Within DD-PBE0 on HSE06 geometries, the In_P defect in InP (charge +2, spin 1, about C3v symmetry, nucleus: P with 4 In at 2.54 to 2.59 Å, 3.99 Å from the atom with the most spin, mean of 3 alike) (remark: the ground state is unsure; the isotropic part lacks core polarization) is found to have an isotropic hfcc a(³¹P) of 22.5 MHz and an anisotropic part of the ³¹P hyperfine tensor, (A∥ − a_iso)/2 of 8.26 MHz.